Relaxed structures from a DFT study of interstitial Ge near the interface of HfO2/SiO2 on Si0.75Ge0.25(001) strained to Si

They can include metastable forms and reference structures, such as a clean host or a free molecule. Learned potentials proposed many of the starting structures, and made any amorphous part.

A periodic cell (Ge23H4Hf33O130Si100), relaxed in HSE06:
290
Lattice="10.8885 0 0 0 10.8885 0 1.0626 -0.3853 38.1647" pbc="T T T"
O 3.021 2.592 0.219
O 8.489 8.028 0.174
Si 9.59 9.226 0.234
Si 4.2 3.72 0.271
Si 2.161 7.1 0.286
Si 9.327 3.353 0.394
Si 7.325 6.934 0.441
Si 4.328 9.319 0.422
Si 1.964 1.389 0.543
Si 7.638 1.697 0.499
Si 0.412 8.129 1.521
Ge 8.518 5.258 1.609
Si 3.184 5.432 1.578
Ge 0.258 2.541 1.716
Si 5.847 2.681 1.655
Si 8.615 10.841 1.681
Ge 5.778 8.069 1.775
Ge 3.156 10.768 1.844
Ge 1.694 4.095 2.942
Si 9.974 6.697 2.915
Si 4.547 1.317 3.094
Si 7.13 4.016 3.106
Si 4.444 6.672 3.133
Si 1.672 9.404 3.09
Ge 7.176 9.534 3.071
Si 9.908 1.184 3.191
Si 8.512 2.63 4.436
Ge 3.078 2.678 4.381
Si 0.348 5.399 4.402
Ge 8.579 8.046 4.364
Si 3.056 8.064 4.437
Si 5.81 -0.042 4.498
Si 5.817 5.367 4.501
Si 0.396 10.761 4.52
Si 1.73 1.3 5.825
Si 7.168 1.3 5.817
Si 4.422 4.025 5.801
Si 9.883 4.018 5.785
Si 1.697 6.723 5.78
Si 7.18 6.742 5.828
Si 9.893 9.416 5.807
Si 4.423 9.453 5.813
Si 3.096 -0.038 7.186
Ge 5.754 2.633 7.171
Si 0.349 2.659 7.177
Ge 3.058 5.386 7.186
Si 8.544 5.387 7.176
Ge 0.325 8.041 7.193
Si 5.801 8.104 7.189
Ge 8.523 10.799 7.178
Si 4.419 1.292 8.604
Si 9.884 1.296 8.554
Si 1.678 4.023 8.569
Ge 7.127 4.05 8.558
Si 4.448 6.745 8.567
Si 9.844 6.715 8.615
Ge 1.696 9.487 8.556
Si 7.139 9.458 8.582
Si 0.28 -0.078 9.934
Si 5.813 -0.048 9.944
Si 3.071 2.712 9.921
Ge 8.479 2.622 9.961
Si 0.33 5.368 9.958
Si 5.755 5.392 9.963
Ge 3.087 8.104 9.972
Si 8.483 8.105 9.958
Si 1.673 1.32 11.153
Si 9.815 4.044 11.292
Si 1.672 6.736 11.333
Si 7.097 6.762 11.298
Si 4.488 9.5 11.3
Si 7.11 1.273 11.408
Si 4.423 4.043 11.372
Si 9.81 9.472 11.365
Ge 3.077 0.04 12.533
Ge 11.156 2.583 12.551
Ge 8.442 5.408 12.699
Si 3.084 5.469 12.708
Si 11.203 8.104 12.69
Si 8.44 -0.097 12.802
Si 5.765 2.66 12.775
Ge 5.785 8.124 12.751
Ge 1.653 4.015 13.878
Si 1.741 9.53 13.88
Si 4.388 1.277 14.107
Si 9.85 1.259 14.072
Si 9.836 6.788 14.089
Si 7.074 4.051 14.161
Si 4.324 6.866 14.188
Ge 7.121 9.459 14.346
Si 2.715 2.446 15.236
Si 11.004 5.144 15.236
Si 0.627 0.113 15.286
Si 8.786 2.912 15.324
Si 5.919 5.71 15.443
Si 3.341 8.72 15.374
Si 5.149 10.354 15.414
Si 8.328 7.778 15.622
O 1.656 1.303 15.72
O 9.903 4.032 15.789
O 7.151 6.684 15.888
H 0.877 5.741 16.351
O 3.073 3.264 16.587
O 8.221 2.161 16.66
O 11.258 10.188 16.689
H 5.41 -0.123 16.822
O 5.153 5.378 16.843
O 2.555 8.621 16.846
O 8.962 8.06 17.111
Si 1.337 9.326 17.683
O 6.5 3.537 18.014
Si 7.879 2.701 18.145
Si 2.601 3.359 18.128
O 10.067 5.896 18.151
O 1.086 3.968 18.261
Si 5.332 4.626 18.253
Si 9.835 7.485 18.359
O 11.277 8.214 18.376
O 9.235 3.463 18.642
O 2.668 1.888 18.759
O 3.848 4.194 18.771
Si 10.513 4.479 18.815
O 1.982 10.249 18.844
O 7.449 1.5 19.108
O 5.942 5.551 19.43
Si 2.039 0.744 19.689
O 9.042 7.745 19.774
O 11.412 1.241 20.026
O 6.614 10.093 20.125
Si 7.489 0.557 20.405
O 10.689 4.73 20.387
O 9.08 0.264 20.616
O 2.879 0.586 21.049
Si 6.316 5.2 20.965
Si 10.351 1.041 21.204
O 7.755 4.554 21.272
Si 9.155 8.002 21.374
Hf 5.927 8.824 21.45
O 5.197 4.19 21.592
O 6.292 6.68 21.645
O 7.014 1.231 21.783
O 3.174 5.792 21.833
O 10.288 8.985 21.786
O 9.981 2.43 22.036
Hf 9.653 4.483 21.984
O 4.077 8.263 22.026
O 9.265 6.594 22.224
O 7.79 8.562 22.16
O 2.769 3.18 22.328
O 1.485 7.74 22.311
Si 3.807 4.399 22.356
O 11.016 0.316 22.491
Si 2.946 7.226 22.527
O 5.358 10.287 22.728
Hf 3.056 1.078 22.955
O 11.199 4.84 23.312
Hf 11.522 9.274 23.294
Hf 7.502 6.663 23.462
O 2.531 9.989 23.453
Hf 6.502 0.895 23.673
O 4.82 1.985 23.717
O 1.508 1.869 23.899
O 3.759 4.628 24.012
O 6.385 5.052 23.984
Hf 10.36 1.588 24.098
O 8.773 4.905 24.097
O 8.326 2.034 24.15
O 3.278 7.245 24.201
O 5.805 7.652 24.177
Hf 4.377 9.232 24.278
Hf 1.758 3.876 24.351
O 11.383 7.872 24.819
O 10.539 -0.233 24.878
Hf 10.338 6.083 24.879
O 8.637 7.489 24.916
O 6.127 10.213 25.049
Hf 4.953 5.969 25.142
O 3.625 0.405 25.21
Hf 7.419 3.657 25.169
O 10.91 3.104 25.417
O 1.284 5.532 25.621
O 6.491 1.732 25.682
Hf 4.448 2.255 25.858
O 2.625 3.063 26.071
O 5.501 4.065 26.089
Hf 2.076 7.363 26.173
O 3.618 8.833 26.171
O 6.588 6.342 26.474
O 9.673 6.05 26.74
O 3.672 6.07 26.676
O 8.504 9.823 26.667
Hf 6.737 -0.169 26.907
Hf 8.202 7.64 26.916
Hf 10.427 10.478 26.934
O 1.344 0.824 26.985
O 1.191 9.173 27.013
Hf 2.914 10.534 27.044
O 7.886 3.826 27.068
O 9.813 1.503 27.216
Hf 0.837 2.764 27.33
O 4.578 0.977 27.505
O 6.374 8.906 27.702
Hf 6.399 4.988 28.039
O 9.887 7.998 28.14
O 1.861 6.961 28.23
O 10.285 3.972 28.332
O 7.141 1.207 28.352
Hf 8.762 2.57 28.537
O 2.125 3.852 28.501
O 4.787 3.758 28.614
Hf 3.286 5.516 28.674
O 7.913 6.26 28.671
Hf 9.844 5.921 28.883
O 5.123 6.462 29.014
O 2.659 9.812 29.007
O 10.524 10.378 29.004
Hf 11.629 8.569 29.115
Hf 5.463 1.952 29.357
O 0.83 1.919 29.485
Hf 5.654 8.418 29.527
O 7.156 3.523 29.559
O 5.281 10.571 29.823
O 3.595 1.589 30.078
O 10.944 7.01 30.253
O 9.177 1.968 30.422
Hf 2.217 3.037 30.39
O 7.288 8.377 30.486
O 2.798 5.128 30.566
Hf 10.786 0.544 30.699
Hf 3.479 10.446 30.674
O 9.375 4.79 30.776
O 4.25 8.538 30.992
O 11.706 9.419 31.016
O 5.693 2.583 31.417
Hf 7.755 3.299 31.554
O 1.759 0.945 31.836
O 11.733 3.764 31.783
Si 10.374 4.619 32.02
Si 7.569 8.467 32.071
O 9.741 0.032 32.308
O 3.345 3.428 32.326
O 6.916 4.967 32.34
Hf 11.008 7.945 32.276
O 2.217 7.248 32.38
O 9.01 7.869 32.353
Hf 2.318 5.225 32.64
O 7.311 9.972 32.578
O 7.702 1.699 32.719
Si 4.686 2.626 32.709
O 11.049 5.88 32.754
O 6.301 7.641 32.772
O 3.054 9.879 32.79
Si 8.332 0.264 33.035
O 4.109 1.128 32.995
O 9.372 3.771 33.037
Hf 3.886 8.002 33.041
O 4.537 6.001 33.089
Si 2.6 0.499 33.176
Si 6.172 6.036 33.246
O 5.395 3.21 34.061
O 11.052 8.751 34.091
O 1.916 0.652 34.61
O 2.323 5.299 34.59
O 8.451 0.143 34.658
Si 9.471 3.677 34.702
O 6.839 6.157 34.731
O 3.24 7.759 34.913
O 10.965 3.223 34.969
O 8.376 2.702 35.338
O 9.197 5.136 35.266
O 9.071 7.673 35.468
Si 10.631 8.202 35.538
O 3.729 2.122 35.641
Si 5.259 2.582 35.573
Si 8.183 6.326 35.63
Si 2.325 6.58 35.57
Si 7.853 1.208 35.695
O 6.233 1.291 35.662
O 11.67 7 35.875
Si 2.347 1.385 36.006
Ge 11.725 3.086 36.603
O 5.601 3.575 36.825
O 10.809 9.243 36.809
H 1.642 4.34 36.863
O 2.87 6.071 37.013
O 2.588 0.361 37.245
O 8.316 0.772 37.164
O 7.713 6.164 37.172
H 6.051 9.603 37.439
O 4.259 7.9 38.036

A periodic cell (Ge45H8Hf66O260Si200, charge +2), relaxed in HSE06:
579
Lattice="10.8885 10.8885 0 -10.8885 10.8885 0 1.0626 -0.3853 38.1647" pbc="T T T"
O -2.577 8.148 0.135
O -8.042 13.636 0.094
O 2.83 13.652 0.088
O -2.58 19.009 0.136
Si -1.4 9.272 0.208
Si -6.847 14.744 0.234
Si 4.036 14.734 0.238
Si -1.467 20.185 0.215
Si 1.578 1.767 0.335
Si 2 7.057 0.294
Si 4.067 9.386 0.284
Si 1.595 12.617 0.343
Si -3.656 6.977 0.405
Si -6.791 9.446 0.433
Si -3.698 17.864 0.417
Si 1.916 17.94 0.443
Si -1.756 3.566 0.501
Si -3.402 12.677 0.504
Si 7.486 12.696 0.505
Si -1.761 14.445 0.504
Si 0.25 8.137 1.508
Si 3.06 5.5 1.643
Ge 5.577 8.178 1.643
Si -2.375 10.933 1.643
Ge 2.828 10.935 1.556
Ge -8.113 10.982 1.603
Si -5.218 13.661 1.623
Si 5.665 13.664 1.631
Si 0.174 19.069 1.555
Ge -5.269 8.155 1.683
Si 8.476 10.945 1.666
Ge -2.599 16.265 1.744
Si 3.055 16.364 1.69
Ge 0.056 2.766 1.783
Ge -2.576 5.386 1.752
Ge 0.055 13.629 1.769
Si 4.288 12.254 2.947
Ge 1.552 4.217 3.01
Si -1.068 6.789 2.966
Si -9.376 9.516 3.015
Si 1.514 9.52 2.98
Ge -3.853 9.62 3.003
Ge 6.996 9.605 2.993
Si -6.586 12.269 2.965
Ge 1.527 15.071 3.032
Si -1.105 17.653 2.988
Si -3.981 4.098 3.143
Si -6.564 6.798 3.143
Si 4.325 6.797 3.116
Si -1.129 1.291 3.181
Si -1.13 12.173 3.186
Si -3.986 14.975 3.151
Si -2.551 2.714 4.432
Si 0.194 5.506 4.45
Ge -2.475 8.146 4.363
Si -7.982 8.194 4.403
Si 2.905 8.197 4.375
Si -5.281 10.926 4.395
Si 5.6 10.931 4.392
Ge -7.964 13.625 4.371
Si -2.55 13.599 4.433
Ge 2.932 13.608 4.375
Ge -2.5 19.043 4.365
Si -5.242 5.462 4.536
Si 5.639 5.47 4.524
Si -10.65 10.847 4.495
Si 0.254 10.838 4.479
Si 0.187 16.391 4.46
Si 1.584 1.366 5.815
Si -1.164 4.095 5.785
Si 4.253 4.104 5.794
Si -3.851 6.828 5.834
Si 7.029 6.823 5.836
Si 1.561 6.854 5.759
Si -6.607 9.55 5.787
Si -1.146 9.516 5.784
Si 4.272 9.545 5.776
Si 9.73 9.511 5.787
Si 1.579 12.247 5.816
Si -3.916 12.256 5.763
Si 6.969 12.257 5.757
Si -1.17 14.977 5.793
Si 4.251 14.986 5.797
Si 1.555 17.736 5.773
Ge -2.536 10.887 7.141
Ge 8.347 10.891 7.142
Si 0.2 2.732 7.165
Si -2.487 5.467 7.181
Ge 2.897 5.48 7.166
Ge 0.18 8.146 7.182
Si -5.235 8.192 7.176
Si 5.648 8.195 7.172
Si -7.932 10.93 7.18
Si 2.957 10.925 7.178
Ge -5.282 13.606 7.154
Si 0.203 13.618 7.167
Ge 5.609 13.604 7.156
Si -2.491 16.357 7.184
Ge 2.899 16.363 7.172
Ge 0.174 19.036 7.187
Si -1.158 1.368 8.526
Si -6.575 6.815 8.546
Si 4.311 6.816 8.544
Si -1.158 12.255 8.527
Ge -3.898 4.119 8.552
Si 1.534 4.104 8.551
Si -1.171 6.796 8.602
Si -3.885 9.535 8.566
Si 6.999 9.535 8.564
Ge -9.327 9.568 8.555
Ge 1.562 9.566 8.555
Si -6.602 12.258 8.593
Si 4.286 12.255 8.591
Ge -3.9 15.006 8.553
Si 1.533 14.989 8.555
Si -1.174 17.683 8.606
Si 2.939 2.793 9.902
Si 5.62 5.47 9.95
Si -2.534 8.182 9.945
Si 8.352 8.184 9.944
Si -5.204 10.914 9.938
Si 0.138 10.891 9.916
Si 5.684 10.914 9.939
Si 11.025 10.893 9.916
Si 2.94 13.679 9.903
Si 0.2 5.444 9.954
Si -5.266 5.469 9.951
Ge -7.928 8.171 9.96
Ge 2.96 8.17 9.96
Ge -2.534 13.583 9.954
Ge 8.354 13.583 9.955
Si 0.201 16.333 9.955
Si 1.545 1.395 11.129
Si 1.546 12.282 11.129
Si -1.191 4.111 11.285
Si -3.912 6.831 11.282
Si 1.555 6.804 11.329
Si 6.975 6.832 11.281
Si -6.517 9.556 11.288
Si 4.37 9.555 11.289
Si -1.192 14.999 11.285
Si 1.556 17.692 11.329
Si 4.298 4.113 11.357
Si -1.202 9.544 11.352
Si 9.686 9.544 11.351
Si -3.894 12.228 11.4
Si 6.995 12.228 11.4
Si 4.299 15 11.357
Ge 0.164 2.655 12.545
Ge -7.937 10.992 12.502
Ge 2.951 10.991 12.502
Ge 0.165 13.543 12.543
Ge -2.565 5.476 12.686
Si 2.97 5.534 12.706
Si 0.199 8.179 12.679
Ge -2.565 16.366 12.684
Si 2.971 16.423 12.705
Si 0.199 19.068 12.678
Ge -5.206 8.189 12.751
Ge 5.681 8.188 12.752
Si -2.558 10.861 12.802
Si 8.33 10.861 12.802
Si -5.237 13.62 12.76
Si 5.653 13.619 12.761
Ge 1.557 4.073 13.881
Si -9.251 9.591 13.867
Si 1.637 9.59 13.867
Ge 1.557 14.962 13.879
Si -1.157 6.848 14.069
Si -6.61 12.218 14.067
Si -1.124 12.202 14.06
Si 4.279 12.218 14.067
Si 9.764 12.202 14.061
Si -3.913 14.994 14.146
Si 6.976 14.992 14.149
Si -1.157 17.738 14.067
Si -6.658 6.913 14.184
Si 4.23 6.913 14.185
Ge -3.859 9.52 14.35
Ge 7.029 9.519 14.35
Si 2.631 2.498 15.227
Si 0.013 5.208 15.22
Si 2.631 13.387 15.225
Si 0.014 16.098 15.218
Si 0.543 0.173 15.292
Si -2.189 2.967 15.308
Si -7.638 8.771 15.341
Si 3.251 8.77 15.342
Si 0.543 11.062 15.292
Si -2.189 13.857 15.304
Si -5.05 5.757 15.445
Si 5.839 5.755 15.445
Si -5.841 10.42 15.387
Si 5.048 10.42 15.387
Si -2.641 7.826 15.629
Si 8.247 7.826 15.628
O 1.557 1.376 15.728
O 1.557 12.265 15.727
O -1.088 4.1 15.777
O -1.087 14.99 15.775
O -3.828 6.744 15.884
O 7.061 6.743 15.884
H 0.774 5.816 16.33
H 0.775 16.706 16.328
O 3.058 3.294 16.572
O -2.734 13.093 16.64
O 8.156 13.089 16.645
O 3.058 14.185 16.569
O 0.302 10.242 16.695
O 0.302 21.129 16.694
O 2.473 8.646 16.812
H -5.601 10.849 16.794
H 5.288 10.849 16.794
O 2.473 19.535 16.812
O 5.128 5.387 16.863
O 5.124 16.28 16.863
O -1.992 8.066 17.122
O -1.991 18.955 17.12
Si 1.276 9.36 17.666
Si 1.276 20.248 17.666
Si 2.586 3.38 18.113
Si -3.03 13.599 18.145
Si 7.857 13.601 18.147
Si 2.586 14.268 18.11
O -4.423 14.417 18.071
O 6.466 14.422 18.064
O 1.066 3.979 18.226
O -0.848 5.911 18.163
O 1.066 14.867 18.224
O -0.847 16.799 18.162
Si 5.311 4.639 18.272
Si 5.31 15.529 18.269
Si -1.097 7.498 18.357
O 0.332 8.251 18.367
Si -1.097 18.386 18.356
O 0.332 19.139 18.367
O -1.668 3.472 18.63
O -1.667 14.36 18.628
O -8.222 12.793 18.74
O 2.668 12.792 18.734
O 3.821 4.215 18.781
Si -0.389 4.485 18.795
O -8.926 10.262 18.821
O 1.962 10.262 18.821
O 3.821 15.103 18.779
Si -0.388 15.373 18.794
O -3.405 12.368 19.096
O 7.474 12.378 19.106
O -4.952 5.564 19.445
O 5.941 5.566 19.444
Si -8.834 11.64 19.665
Si 2.056 11.641 19.662
O -1.866 7.741 19.792
O -1.868 18.628 19.791
O 0.551 1.253 20.038
O 0.552 12.146 20.033
O -4.222 10.067 20.122
O 6.661 10.071 20.125
O -0.177 4.71 20.37
Si -3.357 11.428 20.391
Si 7.527 11.43 20.397
O -0.176 15.599 20.369
O -1.769 11.133 20.617
O 9.116 11.13 20.611
Si -4.521 5.178 20.957
O -7.974 11.461 21.016
O 2.916 11.466 21.013
Si -4.515 16.069 20.957
Si -0.506 1.018 21.207
Si -0.5 11.911 21.206
O -3.074 15.421 21.25
O -3.079 4.533 21.251
Si -1.697 7.978 21.387
Hf -4.896 8.786 21.436
Hf 5.994 8.787 21.44
Si -1.694 18.867 21.384
O -5.619 15.045 21.591
O 5.267 15.04 21.594
O -4.533 6.648 21.665
O 6.363 6.65 21.664
O 3.24 5.76 21.829
O -0.548 8.944 21.792
O -3.833 12.101 21.773
O 7.06 12.098 21.784
O 3.243 16.646 21.836
O -0.538 19.827 21.781
Hf -1.186 4.452 21.974
Hf -1.182 15.346 21.975
O -0.864 2.401 22.053
O -6.734 8.226 22.074
O 4.153 8.228 22.055
O -0.859 13.293 22.054
O -1.575 6.564 22.233
O -3.053 8.541 22.193
O 7.843 8.545 22.195
O -1.573 17.455 22.234
O 2.841 3.149 22.326
Si 3.879 4.368 22.347
O 1.554 7.71 22.308
O 2.836 14.038 22.329
O 1.555 18.592 22.315
Si 3.878 15.253 22.354
O 0.155 0.274 22.49
Si 3.011 7.189 22.53
O 0.17 11.168 22.485
Si 3.011 18.071 22.541
O -5.473 10.25 22.719
O 5.422 10.246 22.729
Hf -7.765 11.923 22.918
Hf 3.12 11.925 22.917
O 0.378 4.799 23.302
Hf 0.698 9.238 23.287
O 0.381 15.692 23.309
Hf 0.697 20.123 23.287
O -8.295 9.961 23.444
O 2.597 9.962 23.443
Hf -3.325 6.616 23.474
Hf -3.321 17.513 23.477
Hf -4.318 11.736 23.656
Hf 6.571 11.732 23.668
O -6.008 12.819 23.723
O 4.877 12.813 23.722
O 1.579 1.82 23.877
O 1.582 12.71 23.888
O 3.835 4.594 24.005
O -4.431 4.994 23.996
O 3.836 15.476 24.012
O -4.427 15.888 23.988
Hf -0.458 1.542 24.095
O -2.045 4.855 24.104
Hf -0.456 12.433 24.094
O -2.042 15.748 24.108
O 3.34 7.205 24.205
O -5.015 7.59 24.218
O 5.874 7.596 24.212
O -2.49 12.868 24.154
O 8.399 12.866 24.162
O 3.338 18.085 24.215
Hf 1.837 3.829 24.323
Hf -6.443 9.181 24.268
Hf 4.444 9.186 24.275
Hf 1.835 14.719 24.331
O 0.566 7.829 24.818
O 0.568 18.717 24.823
Hf -0.469 6.03 24.869
O -2.171 7.43 24.929
O -0.25 10.617 24.888
O 10.639 10.614 24.895
Hf -0.471 16.921 24.879
O -2.17 18.322 24.939
O -4.671 10.151 25.03
O 6.215 10.15 25.049
Hf 5.032 5.912 25.145
O -7.181 11.22 25.23
O 3.706 11.218 25.238
Hf -3.391 14.492 25.168
Hf 7.495 14.487 25.174
Hf 5.032 16.797 25.155
O 0.107 3.061 25.412
O 0.106 13.951 25.416
O 1.366 5.481 25.606
O 1.365 16.371 25.617
O -4.321 12.557 25.678
O 6.561 12.563 25.678
Hf -6.36 13.078 25.851
Hf 4.524 13.073 25.85
O 2.705 3.005 26.046
O 2.702 13.901 26.061
O -5.308 14.891 26.098
O 5.579 14.891 26.113
Hf 2.149 7.315 26.158
O -7.187 8.77 26.177
O 3.702 8.77 26.18
Hf 2.147 18.202 26.165
O -4.199 6.267 26.497
O 6.69 6.266 26.491
O 3.745 6.02 26.666
O -2.274 9.761 26.665
O 8.61 9.76 26.678
O 3.745 16.908 26.681
O -1.111 5.99 26.753
O -1.11 16.883 26.763
Hf -2.583 7.569 26.919
Hf 8.294 7.573 26.931
Hf -0.357 10.428 26.937
Hf 10.528 10.425 26.939
Hf 6.828 10.639 26.901
Hf -4.044 10.659 26.872
O 1.454 0.771 27.026
O 1.278 9.12 27.028
Hf -7.867 10.472 27.05
O 1.454 11.662 27.025
O 1.276 20.005 27.035
O -2.909 3.746 27.075
Hf 3.019 10.468 27.064
O -2.91 14.634 27.07
O -0.959 1.45 27.206
O -0.963 12.342 27.202
Hf 0.93 2.711 27.298
Hf 0.93 13.6 27.305
O -6.204 11.793 27.508
O 4.681 11.804 27.513
O -4.389 8.836 27.69
O 6.506 8.822 27.72
Hf -4.388 15.802 28.047
Hf -4.382 4.912 28.053
O 1.927 6.894 28.219
O -0.917 7.924 28.17
O 1.928 17.78 28.233
O -0.917 18.811 28.186
O -3.639 12.018 28.339
O 7.254 12.022 28.336
O -0.506 3.903 28.358
O -0.509 14.795 28.363
O 2.229 3.783 28.474
Hf -2.023 13.38 28.532
Hf 8.868 13.379 28.531
O 2.227 14.676 28.499
Hf 3.367 5.471 28.643
O -5.995 14.568 28.634
Hf 3.376 16.355 28.65
O -2.867 6.164 28.706
O 4.893 14.587 28.661
O -2.869 17.049 28.705
Hf -0.933 5.852 28.889
Hf -0.94 16.74 28.892
O -5.681 6.411 29.009
O 5.208 6.395 29.002
O -8.119 9.706 29.026
O 2.767 9.704 29.031
O -0.276 10.32 29.025
O 10.621 10.317 29.038
Hf 0.825 8.504 29.126
Hf 0.825 19.388 29.128
Hf -5.301 12.775 29.34
Hf 5.587 12.764 29.35
O 0.921 1.855 29.548
Hf -5.108 8.348 29.489
Hf 5.769 8.326 29.544
O 0.914 12.746 29.53
O -3.606 14.339 29.563
O 7.289 14.334 29.569
O -5.509 10.456 29.821
O 5.398 10.476 29.804
O -7.169 12.385 30.052
O 3.727 12.387 30.066
O 0.167 6.93 30.267
O 0.161 17.821 30.288
Hf 2.355 2.978 30.35
O -1.633 12.749 30.426
O 9.259 12.738 30.429
Hf 2.349 13.834 30.353
O 2.882 5.102 30.533
O -3.509 8.243 30.498
O 7.375 8.202 30.543
O 2.882 16.024 30.563
Hf 3.605 10.35 30.675
Hf -7.313 10.388 30.658
Hf -0.008 11.357 30.738
Hf 10.882 11.362 30.739
O -1.35 4.623 30.914
O -1.359 15.519 30.921
O -6.503 8.436 31.026
O 0.899 9.348 31.039
O 4.416 8.471 31.055
O 0.923 20.22 31.052
O -5.041 13.362 31.398
O 5.849 13.372 31.41
Hf -2.976 14.109 31.545
Hf 7.933 14.101 31.545
O 1.969 0.78 31.778
O 1.066 3.666 31.826
O 1.939 11.725 31.763
O 1.058 14.563 31.825
Si -0.303 4.475 32.123
Si -3.162 8.417 32.06
Si 7.692 8.4 32.108
Si -0.321 15.36 32.13
O 3.51 3.37 32.214
O -3.815 4.907 32.233
O 3.507 14.277 32.232
O -3.821 15.794 32.242
O -1.721 7.836 32.344
Hf 0.279 7.848 32.288
Hf 0.239 18.737 32.282
O 2.395 7.203 32.419
O 9.871 10.947 32.441
O -1.021 10.97 32.435
O -1.731 18.742 32.386
O -3.435 9.944 32.48
O 7.443 9.941 32.496
O 2.409 18.086 32.507
Hf 2.52 5.175 32.613
Hf 2.481 16.043 32.586
Si -6.059 13.473 32.668
Si 4.826 13.475 32.674
O 0.351 5.795 32.767
O -3.08 12.588 32.801
O 7.817 12.58 32.796
O 0.351 16.682 32.767
O -4.388 7.581 32.857
O 6.497 7.571 32.925
Hf -6.763 7.945 32.935
O -7.62 9.801 32.916
O 3.218 9.83 32.857
O 4.723 5.933 33.093
Hf 4.058 7.942 33.116
Si -2.485 11.128 33.086
Si 8.404 11.119 33.089
Si 2.737 11.347 33.148
O -6.626 11.992 33.05
O 4.24 12.007 33.057
O -1.112 3.565 33.235
Si -4.476 5.933 33.234
Si 6.368 5.918 33.247
Si -8.12 11.329 33.168
O -1.11 14.454 33.248
O 4.756 16.845 33.188
O -5.465 14.188 34.009
O 5.42 14.19 34.019
O 0.306 8.709 34.081
O 0.339 19.515 34.128
O 1.933 0.743 34.478
O 1.913 11.649 34.466
O 2.439 5.185 34.575
O 2.383 16.074 34.599
O -3.671 5.87 34.651
O -2.638 10.936 34.708
O 8.255 10.945 34.715
O -3.712 16.704 34.663
Si -0.9 3.408 34.887
Si -0.911 14.295 34.903
O 3.434 7.59 34.974
O 0.62 2.85 35.231
O 3.53 18.407 35.17
O 0.617 13.751 35.251
O -1.24 4.889 35.431
O -1.602 7.458 35.406
O -2.098 13.365 35.438
O 8.791 13.38 35.43
O -1.262 15.775 35.444
O -1.644 18.32 35.418
O 3.481 2.512 35.493
Si -0.105 8.138 35.52
O 3.469 13.412 35.498
Si -5.783 13.663 35.534
Si 5.094 13.66 35.538
Si 1.955 1.93 35.592
Si -2.358 6.053 35.616
Si 2.454 6.434 35.595
Si 1.944 12.808 35.6
Si -2.424 16.911 35.631
Si 2.331 17.287 35.605
Si -0.174 19.012 35.553
Si -3.093 12.107 35.721
Si 7.805 12.119 35.724
O -4.704 12.433 35.663
O 6.193 12.459 35.695
O 0.954 6.979 35.88
O 0.91 17.862 36.01
Ge -6.018 6.948 36.426
O -0.063 9.2 36.778
O -5.452 14.647 36.792
O 5.396 14.69 36.785
O -0.111 20.098 36.783
O 1.86 1.234 37.052
O 2.848 5.858 37.066
O -3.01 5.987 37.106
O 1.866 12.112 37.056
O 3.017 16.833 37.056
O -3.035 16.852 37.129
H 5.781 9.575 37.243
O -2.795 11.641 37.229
O 8.118 11.654 37.228
H -0.201 3.614 37.346
H -5.155 9.496 37.28
H -0.204 14.504 37.352
O -6.847 7.885 37.996
O 4.015 7.907 37.977
